{"compound": "Nb2PbS", "space_group": "Imm2", "method": "DFT-PBEsol", "atomic volume [Å³ per atom]": 18.9}